DFT results

We ran PBEsol on HSE06 geometries on the Hf_Al-Ca_Al associate in wurtzite aluminum nitride (P63mc) (charge -1, spin 1/2, about C1 symmetry, nucleus: Ca with 4 N at 2.19 to 2.24 Å, part of the defect, 3.11 Å from the atom with the most spin) and found that its quadrupole coupling constant e²qQ/h of ⁴³Ca is 1.35 MHz and its Voronoi spin population of the atom is 0.052 electrons.